Formula; Space group; Case; Theory; Result
Ge4Se3Te; Pmn21; -; DD-RSH-CAM with spin-orbit coupling; calculated smallest vertical gap relative to the band gap Eg, both from DD-RSH-CAM 0.11 eV
Ca3Zr2O7; Cmcm; (511) surface; r²SCAN+rVV10; surface energy per unit area 1.42 J m-2
AlIn7Sb8; F-43m; -; r²SCAN+rVV10; "Wulff shape elongation 1; Wulff shape flatness 1; area fraction of the dominant facet family in the Wulff shape 84 %; surface energy weighted by Wulff facet area fractions 0.59 J m-2; 5 nm particle formation energy -0.041 eV per atom; ECS sphericity 0.935"
CaSn3Te4; R-3m; -; r²SCAN+rVV10; atomic volume 32.1 Å^3/atom